LDA on r²SCAN+rVV10 geometries run on short-circuited Ir(110)/HfO2(100)/Ir(110) capacitor with a tetragonal (P42/nmc) film, 8 cation planes thick, clamped to the polar phase's lattice, pseudocubic indices, fourfold axis in the plane along the polar phase's long axis, fcc Ir strained to fit the film, abrupt single-domain model (remark: the same calculation in HSE06 missed its lab check) finished: average electron Schottky barrier of the top and bottom interfaces = 1.79 eV, (Φ_p,top + Φ_p,bottom)/2 = 2.60 eV
HSE06 on r²SCAN geometries run on amorphous InGaZnO_x (In/Ga/Zn molar ratio 1/1/2), Zn atom (bonded to 4 O; 3.90 Å from the defect) at an O vacancy holding one H (charge -1; as H on metal; the missing O was bonded to 1 Ga and 2 Zn; nearest metals Zn at 1.6 Å, Ga at 1.7 Å, Zn at 2.1 Å, Zn at 3.2 Å and Ga at 3.3 Å) (remark: such values missed their lab check; a learned potential made the glass; it may ionize in a larger cell; metals trap two of the electrons, and in HSE06 such forms are almost never as stable as charge +1) finished: QCC C_Q for Zn-67 = -32.0 MHz